Simulation summary

antifluorite Mg2Pb, conduction electrons | HSE06 with spin–orbit coupling | Seebeck coefficient at 900 K and a carrier concentration of 1e+18 cm⁻³ -78 μV K⁻¹ | Seebeck coefficient at 900 K and a carrier concentration of 1e+19 cm⁻³ -80 μV K⁻¹ | Seebeck coefficient at 900 K and a carrier concentration of 1e+20 cm⁻³ -100 μV K⁻¹ | Seebeck coefficient at 900 K and a carrier concentration of 1e+21 cm⁻³ -107 μV K⁻¹
CrFe6Ge in P4/mmm | r²SCAN with spin–orbit coupling | anisotropy constant K -0.37 MJ/m³ | MCA energy -0.031 meV per magnetic atom